DFT results

## bare Cu(111), reaction C6H6N* + H2 → aniline + H* at a full inhibitor layer of aniline (bound by aniline → C6H6N* + ½ H2; 5.4 per nm²), 1.48 nm² cell
optB88-vdW//r2SCAN+rVV10 results
remark: r2SCAN+rVV10 missed its lab check on layers' densities and losses
energy of the adsorbed products relative to the separated reactants: -0.42 eV
E(separated products) − E(separated reactants): 0.51 eV
overall reaction energy, separated reactants to separated products (annealed surface): 0.21 eV
product desorption energy: 0.93 eV

## the reaction AlH3Br* → AlH2Br* + H* on Al-terminated Al3Ti(110)
rev-vdW-DF2 results
remark: this method puts whole depositions too far uphill
energy change of the surface reaction, each species adsorbed on its own: -0.10 eV

## methylated a-SiO<sub>2</sub> (SiOCH model) with 2.8 Si-CH<sub>3</sub> and 1.4 OH per nm², reaction O-H* + Ru(dmpd)2 → O-Ru(dmpd)* + Hdmpd (Ru(dmpd)2 = bis(2,4-dimethylpentadienyl)ruthenium), 1.45 nm² surface unit cell
optB88-vdW//r2SCAN+rVV10 results
remark: not checked against measurements; one patch of a glass that a learned potential made; the slab may have a lower form
energy of the adsorbed products relative to the separated reactants: -0.90 eV
E(separated products) − E(separated reactants): 0.74 eV
product desorption energy: 1.64 eV

## loss of one H atom from adsorbed CHNC(CH₃)NC to the Rh(111) surface, leaving CNC(CH₃)NC* and H*
optB88-vdW//rev-vdW-DF2 results
remark: not checked against measurements
energy change of the surface reaction, each species adsorbed on its own: -0.28 eV

## MoH* dissociation to Mo* and H* on the Mo(110) surface
rev-vdW-DF2 results
remark: this method puts whole depositions too far uphill
energy change of the surface reaction, each species adsorbed on its own: -0.17 eV

## the reaction C2H4* + O* → CH2CH* + OH* on W(110)
RPBE//rev-vdW-DF2 results
remark: not checked against measurements
energy change of the surface reaction, each species adsorbed on its own: 0.68 eV

## bare AlN(11-20), reaction Ge (adatom) + Al (top layer) → Ge (top layer) + Al (adatom) (an adatom's exchange into the top layer), surface cell area 1.07 nm²
HSE06-D3(BJ)//r2SCAN+rVV10 results
remark: not checked against measurements
reaction energy (negative = exothermic): 1.12 eV

## amorphous HfO<sub>2</sub> with 6.7 OH per 100 Å² of surface, reaction O-[C4H12NSi]* + HfCp(NMe2)3 → O-Hf(C5H5)(NMe2)2* + [C4H12NSi]NMe2 (HfCp(NMe2)3 = (cyclopentadienyl)tris(dimethylamido)hafnium) at a full inhibitor layer of bis(dimethylamino)dimethylsilane (bound by SiMe2(NMe2)2 + H* → SiC4H12N* + C2H7N; 1.7 per nm²), 1.19 nm² surface unit cell
ωB97M-V//r2SCAN+rVV10 results
remark: not checked against measurements; one patch of a glass that a learned potential made; other bonds change too
energy of the adsorbed products relative to the separated reactants: -0.56 eV
E(separated products) − E(separated reactants): -0.08 eV

## SiCl<sub>3</sub>* → SiCl<sub>2</sub>* + Cl* on the Si-terminated CoSi<sub>2</sub>(111) surface
RPBE//rev-vdW-DF2 results
remark: not checked against measurements
energy change of the surface reaction, each species adsorbed on its own: 0.08 eV

## disordered RuO<sub>2</sub> layer on Ru(0001), with 3.8 OH per nm² (a model of ruthenium's native oxide), reaction O-H* + HfCl4 → O-HfCl3* + HCl at a full inhibitor layer of (dimethylamino)trimethylsilane (bound by SiMe3(NMe2) + H* → SiC3H9* + C2H7N; 2.5 per nm²), 1.57 nm² surface unit cell
optB88-vdW//r2SCAN+rVV10 results
remark: not checked against measurements; its electronic state is in doubt; one patch of a glass that a learned potential made; other bonds change too; the inhibitors move aside, over an unknown barrier
E(separated products) − E(separated reactants): -0.87 eV

## reaction Ru(CH2C(CH)CH2)(cymene)* → Ru(cymene)* + CH2C(CH)CH2* on Ru(0001), cymene: p-cymene
rev-vdW-DF2 results
remark: this method puts whole depositions too far uphill
energy change of the surface reaction, each species adsorbed on its own: 0.12 eV

## reaction Ir(CH2CHCHCH2)(Cp)* → Ir(cyclo[CCHCHCHCH])(CH2CHCHCH2)* + H* on Ir(211)
optB88-vdW//rev-vdW-DF2 results
remark: this method puts whole depositions too far uphill
energy change of the surface reaction, each species adsorbed on its own: -1.79 eV

## the reaction SiI4* → SiI3* + I* on Si-terminated tetragonal MoSi2(112) precovered with 7.3 Si per nm², 1.24 nm² cell
rev-vdW-DF2 results
remark: not checked against measurements; the surface itself rearranges; the layer rearranges into a lower form than its reference; the search may have missed a lower arrangement of the layer
energy change of the surface reaction, each species adsorbed on its own: -1.29 eV

## Ta(CH<sub>3</sub>O)(NH<sub>3</sub>)* → Ta(CH<sub>3</sub>OH)(NH<sub>2</sub>)* on the N-terminated ε-TaN(10-11) surface
optB88-vdW//rev-vdW-DF2 results
remark: this method puts whole depositions too far uphill
energy change of the surface reaction, each species adsorbed on its own: 0.61 eV

## the reaction SiClF2* → SiF2* + Cl* on Si-terminated C54-TiSi2(111)
optB88-vdW//rev-vdW-DF2 results
remark: not checked against measurements
energy change of the surface reaction, each species adsorbed on its own: 0.26 eV

## surface reaction H<sub>2</sub>O_ads + I_ads → HI_ads + OH_ads on Si-terminated TaSi<sub>2</sub>(10-12)
optB88-vdW//rev-vdW-DF2 results
remark: not checked against measurements; the surface itself rearranges
energy change of the surface reaction, each species adsorbed on its own: 0.57 eV